[DFT-LDA] orthorhombic Cs₂H₂FCl₃ (Fmm2, No. 42), +1.2% [100] uniaxial strain: strain energy = 0.185 meV atom⁻¹, applied uniaxial stress (σ > 0 for tension) = 0.200 GPa
[HSE] CsK2BiF6 (R3), on the lattice of CsRb2BiF6 (remark: without LO-TO splitting): top zone-centre optical mode = 412 cm⁻¹